Computed values

With PET-MAD-S 1.6 (machine-learned potential), we obtain for cubic lithium bismuthide (Fm$\bar{3}$m, No. 225) a volume per atom of 18.7 Å³/atom.